| formula | symmetry | functional | result |
|---|---|---|---|
| CaY2HfSe6 | No. 12 | DFT (r2SCAN) | density 5.23 g/cm3; crystal binding energy relative to isolated atoms 5.15 eV per atom |
| Co7Ni2Al | No. 123 | DFT (r2SCAN) | modulus of rigidity 90 GPa; elastic modulus 234 GPa |